Calculated properties

According to r²SCAN, Y4SbS2 in Cmcm, #63 has a magnetic moment per atom of 0.0 Bohr magnetons per atom.
According to HSE06, AgS2O6F2 in P2_1/c, #14 has a calculated minimum direct band gap of 2.30 eV.